Computed values

SCAN gives cubic Ge5C3 (P-43m) a bulk modulus B0 of 137 GPa. DFT-LDA gives bcc vanadium a bulk modulus B0 of 208 GPa. Measurements on V (Im-3m) find a bulk modulus of 161.9 GPa (298 K).